Computed values

[r2SCAN] amorphous InGaZnO4 (a-InGaZnO4), In atom (bonded to 6 O; 2.99 Å from the defect) at interstitial H (charge -1; as a hydroxyl; nearest metals Ga at 2.2 Å, Zn at 2.3 Å, Ga at 2.7 Å, Ga at 2.7 Å and In at 3.0 Å) (remark: such values missed their lab check, which had only other elements; a learned potential made the glass; metals trap two of the electrons, and in HSE06 such forms are almost never as stable as charge +1): ¹¹⁵In C_Q = 331 MHz, η (EFG) = 0.89